Calculated properties

| compound | space group | system | theory | remark | result | experiment |
|---|---|---|---|---|---|---|
| Ba2LuRuO6 | P4/mmm | - | SevenNet-l3i5 (machine-learned potential) | - | Voigt–Reuss–Hill shear modulus 66.25 GPa; Hill-averaged Young's modulus 168.8 GPa; second-order elastic constant C11 241.5 GPa; second-order elastic constant C12 80.18 GPa; second-order elastic constant C13 69.76 GPa; second-order elastic constant C33 204.7 GPa | - |
| Ti₂Co₅NiAl₄ | I4/mmm | +1.5% uniaxial strain along [001] | AM05 | - | D(E) averaged from about 0.4 eV below to about 0.4 eV above EF 0.708 states/eV per atom | - |
| HfSiO₄ | F-43m | +2.4% uniaxial strain along [110] | PBEsol | - | lowest optical-branch frequency at the BZ center (negative for an imaginary mode) 48.18 cm-1; mean electronic dielectric constant ε∞ 2.259; orientationally averaged refractive index in the long-wavelength limit 1.503 | unstrained HfSiO4 (phase not stated): electronic permittivity 3.8 |
| ZrRh₂Cu | I4/mmm | - | SevenNet-0 (machine-learned potential) | without LO-TO splitting | highest phonon wavenumber at q = 0 (without LO–TO splitting) 166 cm-1 | - |
| Cr₂Fe | Cmcm | - | PET-OMat-S (machine-learned potential) | - | cell volume per atom 11.4 Å³/atom | - |
| Cs2GeCl2At2 | I4/mmm | - | HSE06 | - | calculated lowest direct bandgap 2.256 eV; harmonic mean of the directional hole effective masses 0.558 m_0 | - |
| Ca₂Co₃P | R-3m | - | PBEsol | - | net spin moment 0.20 Bohr magnetons per atom | - |
| GeSn3S7Se | R3m | - | MACE-MPA-0 (machine-learned potential) | without LO-TO splitting | highest phonon wavenumber at q = 0 (without LO–TO splitting) 311 cm-1 | - |
| Sc₂NiGa | P4/mmm | - | r²SCAN | - | lattice parameter a 3.238 angstrom; c-axis length 6.562 angstrom; calculated density 5.268 g cm⁻³; average nearest-neighbour interatomic distance 2.784 angstrom | - |
| TiWS2Se2 | P-3m1 | +1% biaxial strain in the (0001) plane | GFN1-xTB (tight binding) | doubtful: it relaxed to a cell whose proportions differ from the given one's by over 8% | cell volume per atom 17.9 Å³/atom | - |
| Ba₃SrCu₄O₈ | Cm | +3% biaxial strain in the (010) plane | MACE-MPA-0 (machine-learned potential) | - | cell volume per atom 17.1 Å³/atom | - |
| LiLa2TaO6 | P21/c | +3.6% shear strain between [100] and [010] | HSE06 | - | average nearest-neighbour interatomic distance 2.079 angstrom; minimum first-shell distance around Ta 1.971 angstrom; longest center-to-vertex distance in the Ta coordination polyhedron 1.996 angstrom | - |